DFT results

The (001) surface of V12FeGe3 (Pmmm) was studied in DFT (r2SCAN), where its surface energy equals 2.4 J/m².